WMoO3 (#161) | r2SCAN+U | largest atomic magnetic moment: 1.64 Bohr magnetons | μ_0M_s: 0.00 T | magnetic energy difference ΔE = E_other − EFM (lowest-energy other order): -273 meV per magnetic atom
AlWO4 (#12), temperature: 300, mass of: W, mass: 27.0 | Boltzmann equation in r2SCAN, with W's mass set to 27 | κl,avg (300 K, BTE, r2SCAN, mass of one element modified): 42.49 W/(m K) | largest eigenvalue of κ_lat (r2SCAN, phonon BTE, T = 300 K, one element's mass altered): 52.04 W/(m K) | r2SCAN BTE phonon thermal conductivity κph in the direction of poorest heat conduction at 300 K, with one element assigned a different mass: 30.41 W/(m K) | lattice thermal conductivity anisotropy κ_max/κ_min at 300 K with one element's mass changed (BTE, r2SCAN): 1.71 | mean phonon thermal conductivity of the isotopically pure crystal at 300 K from the Boltzmann transport equation in r2SCAN, with the mass of one element altered: 42.64 W/(m K) | mean relative phonon linewidth at 300 K (BTE, r2SCAN, one element's mass changed): 0.68 %
ScGa2O4 (#12), temperature: 300 | r2SCAN | lattice thermal conductivity along the most conductive direction at 300 K (BTE, r2SCAN): 35.05 W/(m K) | Tr(κL)/3 of the isotopically pure material at 300 K (BTE, r2SCAN functional): 19.40 W/(m K) | fractional four-phonon contribution to the inverse lifetime of heat-carrying phonons at 300 K from Boltzmann transport theory at the r2SCAN level: 4.1 % | phonon mean free path at 50% cumulative lattice thermal conductivity at 300 K (BTE, r2SCAN): 110.1 nm | κL along a at 300 K (BTE, r2SCAN): 10.30 W/(m K) | BTE-calculated b-direction phonon thermal conductivity κph at 300 K in r2SCAN: 35.05 W/(m K)
Ga5As5H5IBr4 (Cm) | r2SCAN+rVV10 | total magnetic moment per atom: 0.00 μ_B/atom
Be3P2 (#198) | r2SCAN+rVV10 | bulk modulus B: 96 GPa
Ba2MoO5 (Pna21) | r2SCAN | electronic contribution to the dielectric constant: 4.29 | lowest zone-center optical phonon frequency: 38 cm^-1 | highest zone-centre phonon wavenumber with the longitudinal-optical (LO) correction: 833 cm^-1 | average frequency of the IR-active modes: 127 cm^-1
LiFeF4 (#14) | derived from displacements and Berry phases for the dielectric response (r2SCAN+U) | lowest polar phonon frequency: 147 cm^-1
NaCa2Lu2AsS4 (C2/m) | r2SCAN | ρ: 4.85 g/cm^3 | energy above the lowest-energy combination of other phases: 56 meV/atom | crystal binding energy relative to isolated atoms: 4.97 eV/atom
BiSnSe2 (#166) | r2SCAN+rVV10 | total magnetic moment per atom: 0.00 μ_B/atom
Ta2Fe4GaAl (#123) | r2SCAN | ρ: 11.26 g/cm^3 | energy above the lowest-energy combination of other phases: 31 meV/atom | crystal binding energy relative to isolated atoms: 5.33 eV/atom
MnCoNiSi (#216), double counting: fixed, bands: r2scan, kelvin: 600 | r2SCAN+DMFT at 600 K with a fixed double counting | relative change in resistivity for a tenfold reduction in the assumed scattering rate: 13 % | S²σ (paramagnetic, DMFT, T = 600 K): 0.8 μW/(cm K²) | κel (DMFT, PM phase, T = 600 K): 10.1 W/(m K)
La3MoO6 (#148) | r2SCAN+U | cell volume per atom: 16.5 Å³ per atom
V2Mo (P-3m1), no spin | r2SCAN | ρ: 7.82 g/cm^3 | crystal binding energy relative to isolated atoms: 5.09 eV/atom | total DOS at the Fermi energy: 1.061 per eV per atom
columbite-type MgV2O6 (Pbcn), temperature: 300 | Boltzmann equation in the hybrid HSE06 | average lattice thermal conductivity at 300 K (HSE06): 3.75 W/(m K) | lattice contribution to the thermal conductivity at 300 K, minimized over direction (Boltzmann equation, HSE06 hybrid functional): 2.84 W/(m K) | κL,max/κL,min at 300 K (HSE06, BTE): 1.85 | mean relative phonon linewidth at 300 K (HSE06): 2.7 % | coherence fraction κC/κL at 300 K (HSE06, BTE): 22.19 %
NaCoPdO4 (Imma), (110) surface, no spin | r2SCAN | IP: 5.05 eV
CaSn2S2 (#164), (10-11) facet | r2SCAN+rVV10 (remark: perhaps lowered by a distortion) | γ_surf: 0.51 J/m²
Y2Tc3Ru (#194) | r2SCAN | energy above the lowest-energy combination of other phases: -33 meV/atom | total DOS at the Fermi energy: 1.03 per eV per atom
LiMg11HgAu5Al6O24 (P-1) | r2SCAN+rVV10 | computed bandgap: 1.48 eV
MgAl3 (#123) | r2SCAN | bulk modulus B: 73 GPa
rock-salt InAs | isotropic Eliashberg theory in r2SCAN | superconducting transition temperature from isotropic Eliashberg theory: 8.2 K
BeGaNS (#156), temperature: 300, grain: 20, mass of: N, mass: 31.0 | Boltzmann equation in r2SCAN, with N's mass set to 31 | orientationally averaged lattice thermal conductivity κ_lat with boundary scattering in 20 nm grains and the mass of one element changed (r²SCAN-BTE, T = 300 K): 11.06 W/(m K)
Zn4MnO5 (#119) | r2SCAN+U | formation energy: -1.75 eV/atom
Fe2IrAg4Au5 (#123) | r2SCAN | computed bandgap: 0.00 eV
Li2LuYFe2H12 (#122) | PBEsol | bulk modulus B: 81 GPa
CuGe3Si (#166) | r2SCAN, with independent particles | 365 nm k value of the film: 2.20 | n (film, λ = 365 nm): 3.87
Mn5Ga2Al (I4/mmm) | r2SCAN | largest atomic magnetic moment: 3.81 Bohr magnetons | μ_0M_s: 0.00 T | magnitude of the spin polarisation of the Fermi-level density of states: 0.00 % | magnetic energy difference ΔE = E_other − EFM (lowest-energy other order): -67 meV per magnetic atom
K3CoO4 (#42) | r2SCAN+U | bulk modulus B: 34 GPa
AuOCl (#148) | HSE06+D3 | computed bandgap: 2.45 eV
HfI2 (#194) | G₀W₀@r2SCAN | onset energy of fast electron-initiated impact ionization (G0W0): 2.8 eV | computed G0W0 band gap used for the impact ionization rates: 0.75 eV | hole energy at the onset of rapid impact ionization from G₀W₀: 4.9 eV | G0W0 electron lifetime at 15 eV above the CBM: 0.50 fs
Zn2P2S (#119) | r2SCANh | ε(0): 9.0
BeB7P8 (#216) | r2SCAN | total magnetic moment per atom: 0.00 μ_B/atom
MgGaSiAs3 (#20) | r2SCAN+rVV10 | shear modulus of elasticity: 37 GPa | Young modulus: 93 GPa